Task: estimate the DFT-r2SCAN result for interstitial hydrogen (Hᵢ) in Ni₂Si [Pnma] (most stable site, H next to 5 Ni and 1 Si).
Answer: shortest H-Ni distance 1.63 Å, shortest H-Si distance 1.89 Å and distance of H from the nearest ideal Ni site 1.57 Å